First-principles data

## 1,3-cyclohexadiene adsorbed on Ru(101̄5), 1.35 nm² cell, chd: 1,3-cyclohexadiene
optB88-vdW//rev-vdW-DF2 results
remark: not checked against measurements; a forced packing, past saturation
coverage-averaged adsorption energy at 3.7/nm², per adsorbate, negative when stable: -1.67 eV

## adsorbed CO on the (321) surface of molybdenum, 1.11 nm² cell
rev-vdW-DF2 results
coverage-averaged adsorption energy at 0.9/nm², per adsorbate, negative when stable: -2.23 eV
coverage-averaged adsorption energy at 5.4/nm², per adsorbate, negative when stable: -2.19 eV
coverage-averaged adsorption energy at 7.2/nm², per adsorbate, negative when stable: -2.05 eV
coverage-averaged adsorption energy at 9.0/nm², per adsorbate, negative when stable: -1.96 eV
coverage-averaged adsorption energy at 10.8/nm², per adsorbate, negative when stable: -1.86 eV
coverage-averaged adsorption energy at 14.4/nm², per adsorbate, negative when stable: -1.66 eV